DFT results

## a-In-Ga-O (cation ratio In:Ga = 1:5), O atom (bonded to 3 Ga; 3.81 Å from the defect) at interstitial H (charge -1; as a hydroxyl; nearest metals Ga at 2.4 Å, Ga at 2.5 Å, Ga at 2.5 Å, Ga at 2.7 Å and Ga at 2.8 Å)
HSE06 on r²SCAN geometries results
remark: such values missed their lab check; a learned potential made the glass; metals trap two of the electrons, and in HSE06 such forms are almost never as stable as charge +1
oxygen-17 quadrupolar coupling C_Q: 4.87 MHz

## a-In-Ga-O (cation ratio In:Ga = 2:1), O atom (bonded to 3 In at 2.03 to 2.11 Å) (the higher in coupling of 2 such), quenched, defect-free, sample ID 7
r²SCAN with semicore states results
remark: such values missed their lab check; a learned potential made the glass
oxygen-17 quadrupolar coupling C_Q: 5.55 MHz

## a-In–Ga–Zn–O with cation ratio In:Ga:Zn = 3:2:1, O atom (bonded to 2 In and 1 Ga; 2.80 Å from the defect) at an O vacancy holding one H (charge +1; as H on metal; the missing O was bonded to 2 In, 1 Ga and 1 Zn; nearest metals Ga at 1.9 Å, Zn at 2.1 Å, In at 2.3 Å, In at 2.7 Å and In at 3.2 Å)
HSE06 on r²SCAN geometries results
remark: such values missed their lab check; a learned potential made the glass
oxygen-17 quadrupolar coupling C_Q: 3.44 MHz

## a-In-Ga-O (cation ratio In:Ga = 1:2), O atom (bonded to 2 In and 1 Ga; 3.78 Å from the defect) at interstitial H (charge -1; as a hydroxyl; nearest metals Ga at 2.5 Å, Ga at 2.6 Å, In at 2.6 Å, Ga at 2.8 Å and In at 2.8 Å)
LAK on r²SCAN geometries results
remark: such values missed their lab check; a learned potential made the glass; metals trap two of the electrons, and in HSE06 such forms are almost never as stable as charge +1; includes a lasting rearrangement of the glass
oxygen-17 quadrupolar coupling C_Q: 5.60 MHz

## a-In–Ga–Zn–O with cation ratio In:Ga:Zn = 2:3:1, O atom (bonded to 3 Ga at 1.85 to 2.00 Å), quenched, defect-free, sample ID 6
LAK on r²SCAN geometries results
remark: such values missed their lab check; a learned potential made the glass
oxygen-17 quadrupolar coupling C_Q: 5.54 MHz